Computed values

Mg3HfAu4 [P4/mmm], Li substituting for Mg (site 1 of 2), 1 in 12 by DFT-PBEsol → substitution energy 0.16 eV
C4 N1 Ti5 [R-3m, No. 166], substitutional chlorine impurity at the carbon site (ClC) (site 2 of 2), substitution level 1/16 by TM (remark: doubtful: it includes the strain energy of another functional's geometry) → substitution energy 1.13 eV
Ga7 P4 Sb3 [Cm, No. 8], substitutional arsenic impurity at the antimony site (AsSb) (site 1 of 3), substitution level 1/9 by r2SCAN+rVV10+SOC (remark: doubtful: it includes the strain energy of another functional's geometry) → substitution energy -0.77 eV
TiHf5NbC7 (titanium hafnium niobium carbide) [Cm, No. 8], substitutional nitrogen impurity at the carbon site (NC) (site 2 of 7), substitution level 1/21 by OFR2 (remark: doubtful: it includes the strain energy of another functional's geometry) → substitution energy -2.07 eV
D03-ordered Fe3Al, substitutional zinc impurity at the iron site (ZnFe) (next to 8 Fe), substitution level 1/24 by MACE-MPA-0 (machine-learned potential) → substitution energy 0.61 eV
Y3ScO6 (yttrium scandium oxide) [R-3, No. 148], substitutional germanium impurity at the scandium site (GeSc) (site 1 of 2), substitution level 1/4 by r2SCAN+rVV10 → substitution energy 7.39 eV
Sc4Ru2GaSn intermetallic [R-3m, No. 166], substitutional arsenic impurity at the tin site (AsSn), substitution level 1/4 by DFT-r2SCAN → substitution energy -0.77 eV
D019 Ti3Sn [P63/mmc], Na substituting for Sn, 1 in 6 by DFT-r2SCAN → substitution energy 4.04 eV
Sc2C [P-3m1], Ir substituting for Sc, 1 in 18 by DFT (LDA) (remark: doubtful: it includes the strain energy of another functional's geometry) → substitution energy 0.37 eV
rocksalt InP [Fm-3m, No. 225], substitutional tin impurity at the phosphorus site (SnP), substitution level 1/27 by DFT-PBEsol (remark: doubtful) → substitution energy 0.48 eV
SrGeO3 [Pm-3m], Zr substituting for Sr, 1 in 8 by DFT-HSE06 → substitution energy 2.15 eV
Hf5Si3 (hafnium silicide) [P63/mcm, No. 193], substitutional magnesium impurity at the hafnium site (MgHf) (15-fold site), substitution level 1/20 by r2SCAN+rVV10 (remark: doubtful: it includes the strain energy of another functional's geometry) → substitution energy 1.48 eV
Ag5Cu3 intermetallic [P4/mmm, No. 123], substitutional lithium impurity at the silver site (LiAg) (site 2 of 3), substitution level 1/20 by DFT-HSE06 (remark: doubtful: it includes the strain energy of another functional's geometry) → substitution energy -0.43 eV
Nb6PtAg intermetallic [Pm-3, No. 200], substitutional lithium impurity at the silver site (LiAg), substitution level 1/4 by PET-OMAD-S (machine-learned potential) → substitution energy 0.35 eV
GeCr2VSe6 [R3], Al substituting for Ge, 1 in 4 by DFT-PBEsol → substitution energy -1.46 eV
CeRuSi3 (cerium ruthenium silicide) [I4mm, No. 107], substitutional osmium impurity at the ruthenium site (OsRu), substitution level 1/5 by DFT-HSE06 (remark: doubtful: it includes the strain energy of another functional's geometry) → substitution energy 0.47 eV